Computed values

Calculations on sodium yttrium oxide in P63/mmc with vdW-DF-cx yield a calculated smallest direct gap of 4.159 eV. Calculations on AgNaSn2I6 in R3 with SevenNet-0 (machine-learned potential) yield a formation energy of -0.74 eV/atom. Calculations on Ta2Ni in Fmmm with PET-OMat-S (machine-learned potential) yield a lowest optical phonon at the zone centre (negative if imaginary) of 85.12 cm⁻¹. Calculations on AuGaTe2 in P1 with rVV10 (remark: without LO-TO splitting) yield a highest zone-center phonon frequency of 200 cm-1.